Computed values

Compound, System, Method, Remark, ΔETS relative to a lone neutral passivated DB and H2O gas [eV]
SiO2 on (001)-oriented Si, "Si dangling bond (backed by three Si, a centre of the Pb family) near the interface, 0.9 Å into the Si from interface 1, total charge 0, reaction: Si-Cl + H2O → Si-OH + HCl", HSE06 hybrid DFT, "one path at one site in one model; more than one step, with one saddle converged; not checked against measurements", 1.65